We ran PBEsol on Hf3Zr3PtSb2 (P-62m) (+0.5% biaxial strain in the (11-20) plane) and found that its volume is 21 Å³/atom.